Simulation summary

Formula; System; Theory; Remark; Barrier to diffuse 10 Å from its lowest-energy site [eV]
an extra Mg atom in amorphous ZrO2; charge +2, mean over cells; DD-PBE0 on r²SCAN geometries; "not checked against measurements; a learned potential made the glass"; 3.09
Ca atom inserted into amorphous Zr2Al2O7; in charge state +2, mean value across supercells; HSE06 on r²SCAN geometries; "not checked against measurements; a learned potential made the glass; a lower path may be missing"; 4.28